Simulation summary

- metathesis reaction TaI5 + SiH(CH3)3 → TaHI4 + SiI(CH3)3 in the gas phase: ωB97X-D3(BJ) r_Ta–H (new bond in product 1) 1.72 Å, first-product Mayer bond order for the newly created Ta–H bond 0.93, Hirshfeld charge q(Ta) in the first product 0.34 e, Si–I internuclear separation for the new bond in the second-listed product 2.45 Å, Mayer bond order between the newly bonded Si and I atoms in the second product 1.06, net charge on Si in the second product from Hirshfeld population analysis 0.35 e